Calculated properties

| Compound | System | Method | Restoring force on GeF3 at 24.39 fs [eV/Å] | Restoring force on GeF3 at 50.54 fs [eV/Å] | Restoring force on GeF3 at 79.96 fs [eV/Å] | Restoring force on GeF3 at 125.73 fs [eV/Å] | Restoring force on GeF3 at 184.57 fs [eV/Å] |
|---|---|---|---|---|---|---|---|
| initially clean Ge(100)-p(2×2) (asymmetric dimers) with 15.6 F/nm² added | recoil ejection of GeF3 from the surface, recoil: 3.807 eV to whole GeF3, direction: outward normal, surface attachment: 1 Ge-Ge bond, depth of group's Ge below highest atom: 1.12 Å, cell: 1.28 nm², temperature: 0 K, one trajectory | r2SCAN molecular dynamics | 2.07 | 1.87 | 1.54 | 0.80 | 0.16 |